Compound; Space group; Theory; Remark; Result
Sc2CuO4; P4/ncc; PBEsol; not the ground state; "density of states within about 0.4 eV of the Fermi level 0.138 states/eV per atom; spin polarisation near the Fermi level 13.69 %; shear modulus (Hill average) 72.98 GPa; Young's modulus (Hill average) 190.4 GPa; elastic constant C11 235.1 GPa; elastic constant C12 142.7 GPa"
orthorhombic CMoN2Ta2; Ama2; PBEsol; -; bulk modulus 317 GPa
tetragonal AuCaZn3; I4mm; LDA; -; density of states within about 0.2 eV of the Fermi level 0.461 states/eV per atom
hexagonal Ni2Si3; P63/mmc; r²SCAN; -; volume 13 Å³ per atom